First-principles data

Mo$_{3}$S$_{3}$I (10-11) surface (space group R-3), terminated by S over I / r²SCAN / specific surface energy: 0.3 J m⁻²
Sm3Ru (space group Pnma), (010) surface, ending in Sm over SmRu / r²SCAN / work function φ: 2.6 eV
Cd$_{2}$ZnO$_{3}$ (100) surface (space group Imm2), terminated by Cd$_{2}$ZnO$_{3}$ over Cd$_{2}$ZnO$_{3}$, from the bulk band edges / r²SCAN / electron affinity (EA): 5.6 eV
MnGaSe3 (space group Pnma), (100) surface, ending in Se over Se and Mn / r²SCAN / outward relaxation of surface Se atoms relative to the slab center: 0.08 angstrom
alpha-MoO$_{3}$, vacancy on the oxygen sublattice, 4c site (0.23, 0.25, 0.03) / HSE06 (remark: further charges may be stable) / (+1/+2) charge transition level above the VBM: 2.09 eV / (+1/+2) charge transition level below the CBM: 1.45 eV / (0/+1) charge transition level above the VBM: 2.75 eV / (0/+1) charge transition level below the CBM: 0.79 eV
La$_{2}$Pd$_{4}$Pt$_{2}$B (001) surface (space group I4/mmm), terminated by Pd$_{4}$B over La$_{2}$Pt$_{2}$ / r²SCAN / work function φ: 4.8 eV
KMgP (001) surface (space group P4/nmm), terminated by K over P / r²SCAN / outward relaxation of surface K atoms relative to the slab center: -0.01 angstrom
zinc-blende GaP (space group F-43m), Sn on Ga's site / r²SCAN with HSE06 band edges (remark: further charges may be stable) / number of unpaired electrons per defect of charge +1: 0.00 / number of unpaired electrons per defect of charge 0: 1
Ru$_{3}$Al$_{2}$Si$_{3}$ (space group P-1), vacancy on the silicon sublattice, 2i site, fractional coordinates 0.27, 0.03, 0.52, growth regime where this defect forms most readily / r²SCAN with HSE06 band edges / formation energy with the Fermi level at midgap: 0.62 eV
Ba2Mg(BO3)2 (space group R-3m), (01-18) surface, ending in 2 O over B, from the bulk band edges / r²SCAN / electron affinity (EA): -0.8 eV
Ba$_{2}$SiS$_{4}$ (101) surface (space group Pnma), terminated by 2 S over Ba and S, from the bulk band edges / r²SCAN+rVV10 / valence band maximum below the vacuum level: 5.2 eV
Co2TiSi (space group Fm-3m), (111) surface, ending in half a plane of Ti over Co / r²SCAN / isotropic surface stress f (tensile positive): 3.1 N/m
GaAs, vacancy-beryllium pair (V$_\text{Ga}$–Be$_\text{Ga}$) / HSE06 (remark: Be_Ga–v_Ga can rearrange into a lower defect; v_Ga can rearrange into a lower defect) / binding energy (E$_{F}$ = E$_{v}$ + E$_{g}$/2, > 0 is attractive): -0.37 eV / binding energy (n-type limit, E$_{F}$ = E$_{c}$, > 0 is attractive): -0.92 eV
Na$_{2}$Cu$_{2}$ZrS$_{4}$ (001) surface (space group C2/m), terminated by Na over S, from the bulk band edges / HSE06 / electron affinity (EA): 2.4 eV
Ca$_{2}$ZrO$_{4}$ (space group Pbam), vacancy on the calcium sublattice, in the growth limit that most favours this defect / r²SCAN with HSE06 band edges (remark: further charges may be stable) / charge-state +2 formation energy (E$_{F}$ at the VB maximum): 2.80 eV / charge-state +1 formation energy (E$_{F}$ at the VB maximum): 3.56 eV / charge-state 0 formation energy (E$_{F}$ at the VB maximum): 4.38 eV / charge-state -1 formation energy (E$_{F}$ at the VB maximum): 4.87 eV / charge-state -2 formation energy (E$_{F}$ at the VB maximum): 6.07 eV
ordered Ba$_{0.25}$Sr$_{0.75}$F$_{2}$ (space group Pm-3m), vacancy on the strontium sublattice, in the growth limit that most favours this defect / r²SCAN with HSE06 band edges (remark: further charges may be stable) / charge-state -1 formation energy (E$_{F}$ at the VB maximum): 4.37 eV / charge-state -2 formation energy (E$_{F}$ at the VB maximum): 7.44 eV
Na14Mn2O9 (space group P-3), (10-10) surface, ending in Na2MnO2 over NaO, from the bulk band edges / r²SCAN+U / valence band maximum below the vacuum level: 2.9 eV
Cu$_{2}$BeGeS$_{4}$ (space group I-42m), neutral vacancy on the copper sublattice, in the copper-rich limit / r²SCAN / formation enthalpy: 0.5 eV
ZrTaC2 (space group R-3m), (10-14) surface, ending in ZrTaC2 over ZrTaC2 / r²SCAN / work function φ: 3.4 eV
Ag3AuF12 (space group P-1), (001) surface, ending in F over F and F / r²SCAN / mean surface excess energy per unit area: 0.27 J m⁻² / mean tensile surface stress averaged over in-plane directions: 0.3 N/m
SiC, Sb migration by the interstitial mechanism, 4H, charge +3 / RPA+ on r²SCAN's orbitals (remark: this method missed its lab check) / migration energy barrier E$_{m}$ within the (0 0 1) plane: 3.82 eV
alpha-Al$_{2}$O$_{3}$ (space group R-3c), chlorine-carbon pair (Cl$_\text{O}$–C$_\text{Al}$) / HSE06 (remark: C_Al–Cl_O(-4) can rearrange into a lower defect; C_Al–Cl_O(-4) has rearranged away from the named sites; C_Al–Cl_O(-4) may not be converged; C_Al–Cl_O can rearrange into a lower defect; the host may rearrange around C_Al(-3); the host may rearrange around Cl_O(-1)) / binding energy (C$_\text{Al}$′′′ + Cl$_\text{O}$′ → (C$_\text{Al}$-Cl$_\text{O}$)′′′′, > 0 is attractive): 5.77 eV
Li$_{2}$SnSe$_{3}$ (space group Cc), hydrogen interstitial defect / r²SCAN+rVV10 with HSE06 band edges / number of unpaired electrons per defect of charge +1: 0.00 / number of unpaired electrons per defect of charge 0: 1 / number of unpaired electrons per defect of charge -1: 0.00
Co$_{21}$Ga$_{1.5}$Cr$_{0.5}$B$_{6}$ (space group Fm-3m), disordered solid solution / r²SCAN / mixing energy per atom (ΔE$_{mix}$): -1.4 meV per atom / enthalpic interaction parameter: -0.108 eV per shared site / total spin moment per atom: 0.88 μ_B/atom / D$_{calc}$: 8.48 g/cc / relative volume deviation from Vegard's law: -0.1 %